According to r2SCAN+rVV10, tetragonal (P42/nmc) Hf0.75Zr0.25O2 with uncompensated O vacancies on 4.69% of the O sites (stress-free, one quasi-random Hf24Zr8O61 cell) has an average Bader charge of Hf of 2.71 e, an average Bader charge of Zr of 2.32 e and an average Bader charge of O of -1.37 e.
According to r2SCAN+rVV10, Pbcn-phase HfO2 (clamped to the polar phase's (001) plane at 0% biaxial strain, in its own lowest orientation) has an average Bader charge of Hf of 2.75 e and an average Bader charge of O of -1.37 e.
According to r2SCAN+rVV10, polar orthorhombic (Pca21) Hf0.5Zr0.5O2 ((101) film at +1% biaxial strain, one quasi-random Hf16Zr16O64 cell) has an average Bader charge of Hf of 2.73 e, an average Bader charge of Zr of 2.69 e and an average Bader charge of O of -1.36 e.